[r²SCAN+rVV10] alpha-cristobalite SiO2 (101) surface carrying 4.9 × 10¹⁴ single silanols/cm², band of the Si-O stretch of OH bonded to Si (the lower in wavenumber of 2 such; one mode per cell) at the reacting site after the step O-H* + SiMe2(NMe2)2 → O-SiMe(NMe2)2* + CH4, slab model with a cell area of 1.6 nm² (remark: not checked against measurements; the product may have lower forms): out-of-plane IR intensity per cell = 57 km/mol